Simulation summary

| Crystal | Case | Theory | Remark | Harmonic frequency [1/cm] | Harmonic frequency with H replaced by D [1/cm] |
|---|---|---|---|---|---|
| amorphous SiO2 with 4.1 OH per nm² | band of the Mo-Cl stretch of Cl bonded to Mo (one mode per cell) at the reacting site after the step O-H* + O-MoCl4* → (O)2MoCl3* + HCl (earlier: MoCl5 binds at O-H and loses Cl as HCl), 1.5 nm² cell | r²SCAN+rVV10 | such values missed their lab check in r2SCAN+rVV10; one small patch, and a learned potential made the glass; the product may have lower forms; less sure, as it couples to atoms that were held | 420 | 419 |